{"compound": "MgZrGaAl", "space_group": "Pmmm, No. 47", "method": "DFT-r2SCAN", "worst-axis ρ0λ [×10⁻¹⁶ Ω m²]": 18.6}
{"compound": "Ca₂AlSi₃", "space_group": "Imm2, No. 44", "method": "DFT-r2SCAN", "shear modulus μ [GPa]": 37.5, "E-modulus [GPa]": 93.0, "Poisson ratio (ν)": 0.24, "mass per unit volume [g/cm^3]": 2.52, "bulk modulus [GPa]": 52.4, "elastic anisotropy index Aᵁ": 2.3}